{"compound": "aluminium nitride", "space_group": "P63mc, no. 186", "system": "PKA on the N sublattice, wurtzite, PKA bonded to 4 Al, 192-atom supercell at 0 K, recoil direction [0.19 0.81 -1 0.17], 14° from the direction to a bonded neighbor, impact parameter 0.4 Å with the Al atom 1.8 Å ahead, single trajectory at a PKA energy of 61.6 eV", "method": "r2SCAN molecular dynamics", "distance of the struck atom from its site (at 26.04 fs) [Å]": 2.79, "distance of the struck atom from its site (at 38.42 fs) [Å]": 3.22, "distance of the struck atom from its site (at 58.45 fs) [Å]": 3.71, "distance of the struck atom from its site (at 88.06 fs) [Å]": 3.73, "distance of the struck atom from its site (at 130.55 fs) [Å]": 3.33, "distance of the struck atom from its site (at 195.73 fs) [Å]": 4.16}